* Au2AlGaGe2Se8 in C2: TM (remark: doubtful: it includes the strain energy of another functional's geometry) energy of mixing ΔE_mix (reference states: AuGaGeSe4 and AuAlGeSe4, both in space group I-4) 0.189 meV per atom